First-principles data

- triclinic Zn2BiVO6 (P-1, No. 2), substitutional titanium on the bismuth site (Ti_Bi), 1 in 4: r2SCAN+rVV10 substitution energy E_sub -3.41 eV
- tetragonal BaLa2Zn3 (P4/mmm, No. 123): HSE06 hybrid DFT (remark: doubtful: it includes the strain energy of another functional's geometry) ΔHf -0.27 eV per atom